Computed values

O vacancy near the interface of m-HfO2(001) on a-SiO2, d = 2.5 Å from interface 1 into the monoclinic HfO2 layer, site with 4 Hf nearest neighbours
functional: HSE
remark: one site in one model; this method missed its lab check
isotropic HFCC (177Hf) of the atom with the largest spin population, charge state +1: 241.3 MHz

O vacancy near an interface of the Hf0.5Zr0.5O2/SiO2/Si(001) stack, 3.7 Å into the amorphous Hf0.5Zr0.5O2 from interface 3, the second interface of SiO2 with Hf0.5Zr0.5O2, at a site bonded to 2 Hf + 1 Zr
functional: HSE
remark: one site in one model; this method missed its lab check
isotropic HFCC (177Hf) of the atom with the largest spin population, charge state +1: 414.2 MHz

an O vacancy near the interface of HfO2/SiO2 on Si(001), 3.5 Å into the amorphous HfO2 from interface 2, the first interface of SiO2 with HfO2, at a site bonded to 3 Hf
functional: HSE
remark: one site in one model; this method missed its lab check
isotropic HFCC (177Hf) of the atom with the largest spin population, charge state +1: 126.3 MHz